{"formula": "SrPd2BiP", "sg": "I4mm", "case": "(110) surface, 8.9 Å film", "xc": "DFT-LDA", "remark": "doubtful: it includes the strain energy of another functional's geometry", "surface energy [J/m2]": 0.75}
{"formula": "TiVCo2Si2", "sg": "Pmn2_1", "case": "(100) facet, 5.4 Å thin film", "xc": "DFT (PBE)", "mean distance to the nearest neighbour [Å]": 2.326, "distance between the film's outermost nuclei [Å]": 4.285, "shortest distance between two atoms [Å]": 2.219}